ZrPbO₄ in I4̄m2, no. 119 by MS1 => volume per atom 15.5 A^3/atom
NbVMo2 in P4/mmm by GGA-PBEsol => volume per atom 15.2 A^3/atom